Computed values

| Formula | System | Functional | Remark | Defect level (0/-2) above EV of a-Si3N4 [eV] |
|---|---|---|---|---|
| substitutional Sb at a Si dangling-bond site back-bonded to three N atoms near the SiO2/Si3N4 interface | 6.8 Å into the amorphous Si3N4 from interface 1 | HISS | one site in one model; the defect moves or rebonds away from this site; the same calculation in HSE06 missed its lab check | 3.32 |